Simulation summary

At the r2SCAN+rVV10 level, monoclinic (C₆H₈N₄)Cl₂ [C2/m] shows an electron m* at 22° relative to the a–b plane normal of 1.7 mₑ, an electron effective mass me* along the b direction of 2.0 mₑ and an electron effective mass me* at 3° to [101̄] of 4.7 mₑ.
According to r2SCAN+rVV10, Ba2AuAs3 [Fmmm] has a g(EF) of 0.32 per eV per atom.
According to hybrid DFT (HSE06), rhombohedral Eu₂BN₂I [R3̄m] has a calculated minimum vertical gap between the valence and conduction bands of 1.91 eV.
According to DFT (r2SCAN), PaTcH5 [Immm] has a per-atom electron population of the occupied Pa(6d) states of 2.6, an occupied Pa 6d band centre relative to EF of -5.13 eV, a per-atom electron population of the occupied Pa(5f) states of 1.8, an occupied Pa 5f band centre relative to EF of -2.02 eV, a per-atom electron population of the occupied Tc(4d) states of 6.2 and an occupied Tc 4d band centre relative to EF of -2.79 eV.
At the r2SCAN+rVV10 level, orthorhombic AgPoBr₄ [Cccm] shows a closest Po–Br contact distance of 2.77 Å and a closest Ag–Br contact distance of 2.87 Å.
According to DFT (r2SCAN), Sc5Cu2Al4 [Pbam] has a closest Cu–Al contact distance of 2.66 Å, a closest Sc–Cu contact distance of 2.66 Å and a closest Sc–Al contact distance of 2.95 Å.
According to DFT (r2SCAN), monoclinic WNb₂Sc₃C₆ [C2/m] has an atomic volume of 11.5 Å³ per atom.
According to r2SCAN shifted to the HSE06 gap, tetragonal Ti₂Cu₂Nd₂Ba₂O₁₁ [P4/mmm] has a real part of the refractive index at 589 nm with the electric field perpendicular to c of 2.45 and a refractive index n in the crystallographic c direction at λ = 589 nm of 2.15.
At the r2SCAN+rVV10 shifted to the HSE06 gap level, Cs2OsO2Cl4 [I4/mmm] shows a refractive index in the long-wavelength limit of 1.86, an electronic part of the relative permittivity (εel) of 3.44, a real part of the complex refractive index at 589 nm of 1.91, a long-wavelength Δn of 0.190, a birefringence (λ = 589 nm) of 0.227 and a constringence of 22.
At the DFT (r2SCAN) level, orthorhombic Ir₅RhSc₆ [Cmmm] shows a bare Drude plasma energy of 3.40 eV, a lowest bare plasma energy over all polarisations of 3.31 eV, a position of the lowest plasmon resonance of 11.56 eV, a plasmonic figure of merit −ε′/ε″ at 633 nm of 0.78, an αs (opaque sample) of 38 % and a T_vis of a 10 nm film of 43 %.
According to DFT (r2SCAN), rhombohedral HfGdN₂ [R3̄m] has an absolute value of the spin moment μS at the Gd site (SOC included) of 6.88 μ_B.
At the r2SCAN+rVV10 level, monoclinic ordered Cs₀.₄Rb₀.₆Br [C2/m] shows an electron effective mass me* along the b direction of 0.39 mₑ, an electron effective mass at 11° from the a axis of 0.43 mₑ and an electron m* at 11° relative to the a–b plane normal of 0.44 mₑ.
According to r2SCAN+rVV10, tetragonal Sc₂Ba₃O₅I₂ [I4/mmm] has an effective mass of holes in the a–b plane of 0.99 mₑ and a hole effective mass along c of 12 mₑ.
At the DFT (r2SCAN) level, orthorhombic Ga₃Ru₂Ca [Cmcm] shows a spectral extent of optical hyperbolicity of 0.00 eV and a mean interband ε″ (800–2500 nm) of 35.
At the r2SCAN+rVV10 level, monoclinic ErNdRb₂Te₄ [P2/m] shows an n-type DOS effective mass of 1.0 mₑ, an electron effective density of states (Nc) at 300 K of 2.5e+19 cm^-3, an energy difference between the first and second conduction bands of 0.03 eV, an effective mass of holes of 0.53 mₑ, a hole DOS effective mass of 1.0 mₑ and an effective density of states for holes at T = 300 K of 2.7e+19 cm^-3.
According to DFT (r2SCAN), hexagonal Ga₃Rh₂RuZr₃ [P6̄2m] has a product of resistivity and electron mean free path along the least favourable axis of 27.0 ×10⁻¹⁶ Ω m².
According to DFT (r2SCAN), tetragonal CuMnCaAs₂ [I4̄m2] has a mean Bader charge on calcium atoms of 1.47 e, a mean Bader charge on manganese atoms of 0.81 e, a mean Bader charge on copper atoms of 0.07 e and a mean Bader charge on arsenic atoms of -1.17 e.
At the DFT (r2SCAN) level, cubic Co₄MoHf [F4̄3m] shows a per-atom electron population of the occupied Hf(5d) states of 3.2, an occupied Hf 5d band centre relative to EF of -2.61 eV, a per-atom electron population of the occupied Mo(4d) states of 5.5, an occupied Mo 4d band centre relative to EF of -2.05 eV, a per-atom electron population of the occupied Co(3d) states of 7.7 and an occupied Co 3d band centre relative to EF of -2.69 eV.
At the DFT (r2SCAN) level, monoclinic ZnAuAg₃ [C2/m] shows a mean interband ε″ (800–2500 nm) of 36.
At the r2SCAN+U level, trigonal CeCaKBr₆ [P3̄1c] shows an atomic volume of 38.3 Å³ per atom.
According to DFT (r2SCAN), orthorhombic Zn₂Sr₂Si₃ [Cmcm] has an average Bader volume of Sr of 18.6 Å³, an average Bader volume of Zn of 17.2 Å³ and an average Bader volume of Si of 25.4 Å³.
At the r2SCAN shifted to the HSE06 gap level, cubic MoLiCsO₄ [F4̄3m] shows a direct absorption onset at α = 10 μm⁻¹ of 6.12 eV, an α_dir(589 nm) of 0.00 per μm and an ideal solar cell efficiency η (thickness L = 0.5 μm, direct absorption) of 0.0 %.
At the DFT (r2SCAN) level, LaCrC2 [Amm2] shows an atomic volume of 14.8 Å³ per atom.
According to r2SCAN+rVV10, rhombohedral InTl₂KCl₆ [R3̄] has a per-atom electron population of the occupied K(3p) states of 6.0, an occupied K 3p band center relative to the valence band maximum of -11.56 eV, a per-atom electron population of the occupied Tl(6s) states of 1.9, an occupied Tl 6s band center relative to the valence band maximum of -2.75 eV, a per-atom electron population of the occupied Tl(6p) states of 0.7 and a per-atom electron population of the occupied In(5s) states of 0.8.
At the DFT (r2SCAN) level, MgAu4Al2 [P63/mmc] shows an Im ε_inter at ħω = 0.5 eV of 47, an Im ε_inter at ħω = 0.75 eV of 33, an Im ε_inter at ħω = 1 eV of 43, an Im ε_inter at ħω = 1.25 eV of 54, an Im ε_inter at ħω = 1.5 eV of 44 and an Im ε_inter at ħω = 2 eV of 29.
According to DFT (r2SCAN), hexagonal AuPd₆Sb [P6̄m2] has a plasma frequency ωp of 2.93 eV, a square root of the mean-square Fermi velocity of 3.39 ×10⁵ m/s, a ρ·λ of 22.1 ×10⁻¹⁶ Ω m², a smallest intraband plasma frequency of 2.72 eV, a maximum Drude plasma frequency of 3.32 eV and a ρλ product along the best axis of 19.1 ×10⁻¹⁶ Ω m².
At the DFT (r2SCAN) level, Ca2Ni3AuGe4 [P-4m2] shows a mean Bader charge on calcium atoms of 1.40 e, a mean Bader charge on nickel atoms of -0.39 e, a mean Bader charge on gold atoms of -0.86 e and a mean Bader charge on germanium atoms of -0.20 e.
According to DFT (r2SCAN), monoclinic Zn₄Ag₅Cu₂ [C2/m] has an optical absorption per unit volume of a small spherical particle in water between 400 and 700 nm of 21 μm²/μm³ and an optical absorption per unit volume of a small spherical particle in water between 700 and 1350 nm of 1.7 μm²/μm³.
According to DFT (r2SCAN), monoclinic Zn₄Ag₂Ba₃ [C2/m] (remark: metallic, and in good metals electrons carry most of the heat) has a K/G of 3.72, a longitudinal sound velocity vL of 2.81 km/s, a sound velocity vT (shear mode) of 1.25 km/s, a Debye-averaged speed of sound of 1.41 km/s, a Debye temperature θD of 137 K and a minimum phonon thermal conductivity of 0.32 W/mK.
According to DFT (r2SCAN), YZn3As3 [Ama2] has a ΔEf of -0.68 eV/atom.
According to DFT (r2SCAN), tetragonal PdIr₃Ca₂As₄ [P4̄m2] has a spectral extent of optical hyperbolicity of 0.00 eV and a mean interband ε″ (800–2500 nm) of 36.
According to r2SCAN + spin-orbit coupling, triclinic C₁₂H₁₀Br₂N₂Zn [P1̄] has a magnitude of the valence-band spin splitting of 0.00 meV, a spin-splitting parameter α of the valence band of 0.00 eV Å, a magnitude of the conduction-band spin splitting of 0.00 meV and a CB spin-splitting coefficient α of 0.00 eV Å.